Experiment gives La (double hcp (α), P63/mmc) a Debye temperature of 142 K (0 K). With PBEsol, we obtain for hexagonal close-packed La (hcp (A3) input geometry) an elastic-constant Debye temperature T_D of 142.4 K.